First-principles data

r2SCAN+rVV10 predicts that Ba2HfS5Zn (Cmc21, no. 36) has a mean onsite force constant of the barium atoms of 85 N/m, a mean onsite force constant of the zinc atoms of 105 N/m, a mean onsite force constant of the hafnium atoms of 157 N/m and a mean onsite force constant of the sulfur atoms of 111 N/m.
r2SCAN+rVV10 predicts that BaSrMnSe3 (Pnma) has a mean onsite force constant of the barium atoms of 76 N/m, a mean onsite force constant of the strontium atoms of 62 N/m, a mean onsite force constant of the manganese atoms of 101 N/m and a mean onsite force constant of the selenium atoms of 83 N/m.
DFT-r2SCAN gives O7Y2Zr2 (C2/m, no. 12) a mean onsite force constant of the yttrium atoms of 236 N/m, a mean onsite force constant of the zirconium atoms of 468 N/m and a mean onsite force constant of the oxygen atoms of 196 N/m.
DFT-r2SCAN gives O6PtSrW (P312, no. 149) a mean onsite force constant of the strontium atoms of 94 N/m, a mean onsite force constant of the platinum atoms of 648 N/m, a mean onsite force constant of the tungsten atoms of 547 N/m and a mean onsite force constant of the oxygen atoms of 232 N/m.
DFT-r2SCAN predicts that Y3Sc2Al3O12 (Ia-3d) has a mean onsite force constant of the yttrium atoms of 213 N/m, a mean onsite force constant of the scandium atoms of 291 N/m, a mean onsite force constant of the aluminum atoms of 432 N/m and a mean onsite force constant of the oxygen atoms of 229 N/m.
DFT-r2SCAN gives Cu3La3Sb4 (I-43d, no. 220) a mean onsite force constant of the lanthanum atoms of 103 N/m, a mean onsite force constant of the copper atoms of 67 N/m and a mean onsite force constant of the antimony atoms of 104 N/m.
DFT-r2SCAN predicts that skutterudite BaRu4Sb12 has a mean onsite force constant of the barium atoms of 62 N/m, a mean onsite force constant of the ruthenium atoms of 197 N/m and a mean onsite force constant of the antimony atoms of 133 N/m.
DFT-r2SCAN predicts that CoSi2Y (Cmcm, no. 63) has a mean onsite force constant of the yttrium atoms of 122 N/m, a mean onsite force constant of the cobalt atoms of 191 N/m and a mean onsite force constant of the silicon atoms of 148 N/m.
r2SCAN+rVV10 gives Cl6NaRb2Rh (P-3m1, no. 164) a mean onsite force constant of the rubidium atoms of 23 N/m, a mean onsite force constant of the sodium atoms of 57 N/m, a mean onsite force constant of the rhodium atoms of 321 N/m and a mean onsite force constant of the chlorine atoms of 81 N/m.
DFT-r2SCAN gives BaNp(PO4)2 (C2/c) a mean onsite force constant of the barium atoms of 65 N/m, a mean onsite force constant of the neptunium atoms of 308 N/m, a mean onsite force constant of the phosphorus atoms of 989 N/m and a mean onsite force constant of the oxygen atoms of 322 N/m.
DFT-r2SCAN gives Ca5O15Ta4 (P-3c1, no. 165) a mean onsite force constant of the calcium atoms of 122 N/m, a mean onsite force constant of the tantalum atoms of 544 N/m and a mean onsite force constant of the oxygen atoms of 216 N/m.
DFT-r2SCAN predicts that AlF6LiMg (P321, no. 150) has a mean onsite force constant of the lithium atoms of 57 N/m, a mean onsite force constant of the magnesium atoms of 181 N/m, a mean onsite force constant of the aluminum atoms of 413 N/m and a mean onsite force constant of the fluorine atoms of 152 N/m.
r2SCAN+rVV10 gives Rb2Al2Sb3 (C2/m) a mean onsite force constant of the rubidium atoms of 30 N/m, a mean onsite force constant of the aluminum atoms of 94 N/m and a mean onsite force constant of the antimony atoms of 93 N/m.
DFT-r2SCAN gives Cs2Ge3O9Sn (P63/m, no. 176) a mean onsite force constant of the cesium atoms of 42 N/m, a mean onsite force constant of the tin atoms of 427 N/m, a mean onsite force constant of the germanium atoms of 586 N/m and a mean onsite force constant of the oxygen atoms of 263 N/m.
DFT-r2SCAN gives CdO6Pt3 (Cmmm, no. 65) a mean onsite force constant of the cadmium atoms of 144 N/m, a mean onsite force constant of the platinum atoms of 567 N/m and a mean onsite force constant of the oxygen atoms of 274 N/m.
DFT-r2SCAN predicts that NaO7P2Y (P21, no. 4) has a mean onsite force constant of the sodium atoms of 40 N/m, a mean onsite force constant of the yttrium atoms of 246 N/m, a mean onsite force constant of the phosphorus atoms of 1037 N/m and a mean onsite force constant of the oxygen atoms of 358 N/m.